crystal, space group, case, measured, functional, remark, result
chalcopyrite copper indium selenide, -, -, formation enthalpy -200 kJ/mol, PET-OMAD-S (machine-learned potential), -, formation energy -0.40 eV per atom
AgCuCoSn, Pmmm, -, -, GGA-PBEsol, -, volume 14.5 Å³ per atom
C2H8ClN5O, P-1, -3% uniaxial strain along [001], -, r²SCAN+D3(BJ), -, calculated smallest direct gap 4.836 eV
KNiRhCl6, P312, -, -, DFT-LDA, -, largest spin moment on one atom 1.399 μB
Ge₄RuP₄, P1, "-2.25% uniaxial strain along [100], other dimensions held", -, HSE06 hybrid DFT, -, "calculated smallest direct gap 1.883 eV; energy relative to the unstrained cell 5.983 meV/atom; uniaxial stress, positive in tension -4.723 GPa"
C₁₀H₁₀F₆BrN₂P, C2/m, -, -, r²SCAN+D3(BJ), -, volume 11.5 Å³ per atom
Lu₆P₃As₂Bi, C2/m, -, -, PET-OMat-S (machine-learned potential), -, bulk modulus 80 GPa
ordered CuGa₀.₅Al₀.₅S₂, I4̄, -1.5% uniaxial strain along [110], -, SevenNet-0+D3(BJ) (machine-learned potential), -, volume 18.1 Å³ per atom
MgNi2O3, Immm, -, -, rigid-ion Morse (force field), not the ground state, volume 9.3 Å³ per atom
BaMgAg5P2, P4/mmm, -, -, optPBE-vdW, doubtful, density of states within about 0.2 eV of the Fermi level 0.278 states/eV per atom
MoSSe, -, free-standing 2D crystal, -, DFT-LDA, -, calculated band gap 1.75 eV
Pd8Ni3Pt, P1, "+1.6% uniaxial strain along [100], other dimensions held", -, EAM (force field), -, "energy relative to the unstrained cell 2.544 meV/atom; uniaxial stress, positive in tension 3.585 GPa"
GaBi, I4/m, at 4 GPa, -, v2-sregTM, -, density of states within about 0.2 eV of the Fermi level 0.461 states/eV per atom
C₁₈H₁₀F₆, P1̄, at 6 GPa, -, HSE06+D3, -, calculated band gap 1.56 eV
CoCuAs, F4̄3m, -, -, r2SCAN meta-GGA, -, density of states within about 0.2 eV of the Fermi level 0.858 states/eV per atom; mean Fermi velocity 4.396 10⁵ m/s; shear modulus (Hill average) 31.74 GPa; Young's modulus (Hill average) 88.97 GPa; elastic constant C11 175.5 GPa; elastic constant C12 138.4 GPa
NiAuSb4, P4/mmm, -, -, HSE06 hybrid DFT, doubtful: it includes the strain energy of another functional's geometry, formation energy 0.03 eV per atom
Mg₂Al, Cmcm, -, -, r2SCAN meta-GGA, doubtful, density of states within about 0.2 eV of the Fermi level 0.434 states/eV per atom
TiSnS2Se2, Cm, -2.4% uniaxial strain along [010], -, HSE06+D3(BJ), -, volume 21.3 Å³ per atom
VSnS3Se, Ima2, +2% biaxial strain in the (001) plane, -, GGA-PBEsol, -, longest distance from Se to its first shell of neighbours 2.889 Å; strain normal to the (001) plane -0.873 %
YTaN₂O, P2₁/c, -, -, DFT-LDA, doubtful: it includes the strain energy of another functional's geometry, formation energy -2.33 eV per atom
MoCoGe, Pnma, at 4 GPa, -, PBEsol+DMFT, -, largest lasting moment of a d shell in the paramagnet 0.233 μB; largest instantaneous moment of a d shell 1.791 μB; mass enhancement of the quasiparticles 1.329
CoNi₃Se₄, P4̄3m, -, -, GGA-PBEsol, -, net magnetic moment 0.17 μB per atom
AgAl₄, R3̄m, -1.2% uniaxial strain along [1-100], -, EAM (force field), -, "energy relative to the unstrained cell 0.650 meV/atom; uniaxial stress, positive in tension -1.072 GPa"
MoAu₇, P6̄m2, -, -, r2SCAN meta-GGA, without LO-TO splitting, highest zone-center phonon frequency 175 cm⁻¹